Computed values

MACE-MPA-0+D3(BJ) (machine-learned potential) predicts that Ga5NPAs3 (Imm2) has a Debye temperature derived from elastic moduli of 310.3 K.

r²SCAN predicts that a substitutional Ti impurity at the In site (TiIn) in Y2ScInN4 (Pmm2) (1 in every 4 substituted) has a lattice constant a of 3.325 Å, a b of 4.768 Å, a cell parameter along the c axis of 6.619 Å, an average distance from the dopant site to its 6 nearest neighbors of 2.210 Å and a change in cell volume per atom of -1.760 %.

PET-OMat-S (machine-learned potential) predicts that Fe6Cr2MoMn3 (Immm) has a v_t (polycrystal) of 2.944 km/s and a Debye temperature derived from elastic moduli of 431.7 K.

PBEsol predicts that the NbMn4P2 (001) surface (P4_2/mnm) (9.0 Å thick film) has a density of states within about 0.4 eV of the Fermi energy of 1.071 states/eV per atom.